Calculations on AcHgH2F8 in P-1 with r2SCAN yield a separation of the two highest valence bands in the VBM spin channel of 0.06 eV.
Calculations on MnTi4(PO4)6 in R-3 with r2SCAN+U yield a K/μ of 2.02, a longitudinal sound velocity vL of 7.96 km s⁻¹, a vt of 4.34 km s⁻¹, an average speed of sound of 4.84 km s⁻¹, a Debye temperature TD of 617 K and a lower limit of lattice thermal conductivity of 1.7 W/m·K.
Calculations on Na3Ag3CuCl8 in C2/m with r2SCAN yield an enthalpy of formation of -1.23 eV/atom.
With r2SCAN, we obtain for La2Pd5Cu2 in P4/mmm a bulk modulus B of 115 GPa.
With r2SCAN+rVV10, we obtain for PtAu2Bi4 in Cmmm a 5d-projected local density of states at the Fermi level per eV per platinum atom of 0.33, a 5d-projected local density of states at the Fermi level per eV per gold atom of 0.10, a 6s-projected local density of states at the Fermi level per eV per bismuth atom of 0.036 and a 6p-projected local density of states at the Fermi level per eV per bismuth atom of 0.51.
Calculations on the 237Np Mössbauer spectrum of K2CoNpO6 in I4/mmm with r2SCAN yield a neptunium isomer shift referenced to NpAl2 of -57 mm/s.
With r2SCAN, we obtain for Sr6FeN5 in P63/mcm an electron effective mass m* of 3.40 m_0.
Calculations on Cs2U3RuO12 in R-3m with r2SCAN shifted to the HSE06 gap yield a computed E_onset − Eg of 0.19 eV, a direct absorption onset at α = 10 μm⁻¹ of 3.00 eV, an α_direct at λ = 589 nm of 1.0 per μm and an ideal PCE at 0.5 μm absorber thickness (direct transitions only) of 16.6 %.